formula & case & functional & remark & result \\
\hline
(101) surface of α-cristobalite SiO$_2$ with 4.9 Q³ silanols/nm² & band of the O-H stretch of hydrogen-bonded OH bonded to Si (the highest in wavenumber of 3 such; one mode per cell) at the reacting site after the step O-SiMe3* + Sn(NMe2)4 → O-Sn(NMe2)3* + SiMe3(NMe2) (earlier: SiMe3(NMe2) binds at O-H and loses NMe2 as HNMe2), cell area 1.6 nm² & PBEsol & such values missed their lab check in r2SCAN+rVV10; the product may have lower forms & harmonic normal-mode frequency 3308 cm^-1 \\
amorphous InGaZnO$_4$ with 6.9 OH/nm² & band of the bend of OH bonded to Ga (the lower in wavenumber of 2 such; one mode per cell) at the reacting site after the step O-GaMe2* + H2O → O-GaMe(OH)* + CH4 (earlier: GaMe3 binds at O-H and loses Me as CH4), cell area 1.2 nm² & rev-vdW-DF2 & such values missed their lab check in r2SCAN+rVV10; one small patch, and a learned potential made the glass; the product may have lower forms & harmonic normal-mode frequency 841 cm^-1 \\
clean (0001) surface of ruthenium & band of the bend of SiH bonded to three Ru (mixed with the antisymmetric stretch of H bonded to Ru and Si; symmetric stretch of H bonded to Ru and Si; the higher in wavenumber of 2 such; one mode per cell) at the reacting site before the step SiH3* → SiH2* + H* (earlier: SiH4 dissociates at its bond to H), cell area 1.0 nm² & PBEsol & such values missed their lab check in r2SCAN+rVV10; other bonds also changed, which the equation doesn't show & harmonic normal-mode frequency 689 cm^-1 \\
clean (110) surface of molybdenum & band of the in-plane vibration of H bonded to three Mo (mixed with the bend of CH bonded to two C and Mo; the higher in wavenumber of 2 such; one mode per cell) at the reacting site after the step C5H5* → C5H4* + H* (earlier: Cp is adsorbed alone), cell area 1.1 nm² & rev-vdW-DF2 & such values missed their lab check in r2SCAN+rVV10; the product may have lower forms & harmonic normal-mode frequency 831 cm^-1 \\
H-terminated Si(111) & band of the Ge-H stretch of GeH bonded to three Si (2 modes per cell) at the reacting site before the step H* + H* → H2(g) (at two neighbouring top atoms (Ge-H and Ge-H)), cell area 1.2 nm² & r2SCAN+rVV10 & - & intensity-weighted average harmonic wavenumber 2059 cm^-1; 0→1 transition wavenumber (Morse oscillator estimate) 1978 cm^-1; harmonic freq. (deuterated, H → D) 1466 cm^-1 \\
(0001)-oriented α-Al$_2$O$_3$ with a hydroxylated surface (15.3 bridging OH sites/nm²) & band of the bend of OH bonded to two Al (the highest in wavenumber of 3 such; one mode per cell) at the reacting site before the step O-SiMe3* + Al2Me6 → O-Al2Me5* + SiMe4 (earlier: SiMe3(NMe2) binds at O-H and loses NMe2 as HNMe2), cell area 1.4 nm² & r2SCAN+rVV10 & such values missed their lab check in r2SCAN+rVV10 & harmonic normal-mode frequency 949 cm^-1 \\
β-Si$_3$N$_4$(10$\bar{1}$0) surface terminated with 4.5 NH$_2$ and 4.5 NH per nm² & band of the scissor of NH2 bonded to Hf and Si (mixed with the scissor of NH2 bonded to Si; one mode per cell) at the reacting site after the step N-H* + Hf(NMe2)4 → N-Hf(NMe2)3* + HNMe2, cell area 1.3 nm² & rev-vdW-DF2 & such values missed their lab check in r2SCAN+rVV10; the product may have lower forms & harmonic normal-mode frequency 1531 cm^-1 \\
wurtzite GaN & boron–lithium defect pair (B$_\text{Ga}$–Li$_\text{i}$), charge +1, Cs symmetry, local vibrational mode: the 4th highest of 9, mostly of atoms other than the defect's Li and B, in a phonon gap & r²SCAN & its lab check passed, but had no case like this & mode frequency (harmonic) 489 cm^-1; harmonic LVM frequency for ¹⁰B instead of ¹¹B at the defect B site 490 cm^-1 \\